Within WC, the (11-20) facet of Pb2SSe (R-3m) (8.5 Å thick) (remark: doubtful: it includes the strain energy of another functional's geometry) is found to have a surface energy per unit area of 0.35 J m-2.